Calculations on the O atom (of those within 4 Å) whose 1s level changes most at an O vacancy (charge 0) in amorphous InGaZnO4 quenched at 3 K/ps with LAK on r²SCAN geometries (remark: such values missed their lab check; a learned potential made the glass; some sites may ionize in a larger cell; some sites include a lasting rearrangement of the glass) yield a size of the quadrupole coupling C_Q of ¹⁷O (mean over 27 sites) of 3.59 MHz, a size of the quadrupole coupling C_Q of ¹⁷O (lowest of 27 sites) of 1.38 MHz, a size of the quadrupole coupling C_Q of ¹⁷O (highest of 27 sites) of 5.23 MHz, a scatter (1σ) of the size of the quadrupole coupling C_Q of ¹⁷O (over 27 sites) of 1.08 MHz, a size of the quadrupole coupling C_Q of ¹⁷O (mean over the 3 sites where it's bonded to 2 Ga and 2 Zn) of 2.34 MHz and a size of the quadrupole coupling C_Q of ¹⁷O (mean over the 6 sites where it's bonded to 1 In, 1 Ga and 1 Zn) of 4.14 MHz.